First-principles data

Sr2TiSnO6 (P4/mmm) by LAK (remark: doubtful) → mean electron mass 0.71 electron masses
Sc5InN6 (C2/m), -0.8% biaxial strain in the (001) plane by PBE → mean electron mass 0.39 electron masses
Ga₅InP₆ (P3m1, No. 156) by r2SCAN → mean electron mass 0.20 electron masses
YScGa₆N₈ (C2/m, No. 12) by r2SCAN (remark: doubtful: the gap is so narrow that the bands may be inverted) → mean electron mass 0.19 electron masses
K3SbCl6 (Fm-3m) by LDA → mean electron mass 0.61 electron masses
strontium zinc tungstate (Sr₂ZnWO₆) (P2₁/c, No. 14), under uniaxial strain of +1.5% in the [010] direction, other dimensions fixed by optB88-vdW (remark: doubtful) → mean electron mass 1.94 electron masses
MgZn₂O₃ (P6₃mc, No. 186) by PW91 → mean electron mass 0.22 electron masses
Ga₂AlN₃ (P6₃mc, No. 186), -3% (10-10) biaxial strain by PBEsol → mean electron mass 0.23 electron masses
Cd₂SSe (R3m, No. 160), shear strain of +1.8% between the [11-20] and [0001] directions by PBE (remark: doubtful: the differences between the cells may be largely numerical noise or rounding) → mean electron mass 0.08 electron masses
Ta2O5 (Pmmn), +2.25% biaxial strain in the (001) plane, other dimensions held by PBEsol → mean electron mass 0.42 electron masses
Li₂SnMoO₆ (R-3, No. 148) by LDA → mean electron mass 1.04 electron masses
Hf₂TiS₆ (C2/m, No. 12), -2% (001) biaxial strain by LAK (remark: doubtful) → mean electron mass 0.66 electron masses
NaLaHf₂S₆ (Amm2, No. 38) by r2SCAN → mean electron mass 0.48 electron masses
Al₂B₃N₅ (R3m, No. 160), under uniaxial strain of +1.5% in the [0001] direction by PBEsol → mean electron mass 0.45 electron masses
Sr₂ZrPbO₆ (P4/mmm, No. 123) by LDA → mean electron mass 0.32 electron masses
Ge₄SSe₃ (Pmc2₁, No. 26), under uniaxial strain of -3% in the [100] direction by rev-vdW-DF2 → mean electron mass 0.25 electron masses
Cd₃SSeTe (Cm, No. 8) by PBE → mean electron mass 0.06 electron masses
Na₂TaNbO₆ (R3, No. 146), +1% (0001) biaxial strain by PBE (remark: doubtful) → mean electron mass 3.01 electron masses
PbZrS3 (P4mm) by PBE (remark: doubtful) → mean electron mass 0.46 electron masses
Zr₂SiGeO₈ (Pmmm, No. 47), -1% (010) biaxial strain by PBEsol → mean electron mass 0.47 electron masses
BaSrZr2O6 (P4/mmm) by PBEsol → mean electron mass 0.48 electron masses
T2-MgAl₂C₂, +2.4% (0001) biaxial strain by GLLB-SC → mean electron mass 0.39 electron masses
NaLaZr₂O₆ (I-42m, No. 121) by PBEsol (remark: doubtful) → mean electron mass 1.37 electron masses
GaAlP₂ (R3m, No. 160), under uniaxial strain of +3% in the [1-100] direction, other dimensions fixed by PBE → mean electron mass 0.13 electron masses
Hf₃TiO₈ (Pm-3m, No. 221) by PBE+U → mean electron mass 1.74 electron masses
theta-alumina, under uniaxial strain of +0.8% in the [010] direction by LDA → mean electron mass 0.39 electron masses
platinum ditelluride (PtTe₂), 2D sheet, uniaxial ε = +2.25% along the shortest lattice translation by PBE+SOC (remark: doubtful) → mean electron mass 0.21 electron masses
Sn₂S₃Se (Imm2, No. 44), under uniaxial strain of +1.2% in the [100] direction by LDA → mean electron mass 0.39 electron masses
ZrSe2, sheet by PW91 → mean electron mass 0.38 electron masses
cubic aluminum fluoride, -1% (001) biaxial strain by vdW-DF-cx → mean electron mass 0.56 electron masses
SrMg₂CdH₈ (P-3m1, No. 164) by PBE → mean electron mass 0.38 electron masses
Y₂In₃N₅ (R-3m, No. 166) by LDA → mean electron mass 0.16 electron masses